Compound; Functional; Remark; Result
Fm-3m ScSb(100) on P21/c ZrO2(111); r2SCAN+rVV10; -; "shortest distance across 2.03 Å; interface dipole 0.77 eV"
Sr (0001) [P6₃/mmc]/Si (111) [Fd-3m] interface; r2SCAN+rVV10 with HSE06 band edges; this method failed a lab check: a barrier's change between two metals on one substrate; "electron barrier 0.53 eV; hole barrier 0.59 eV"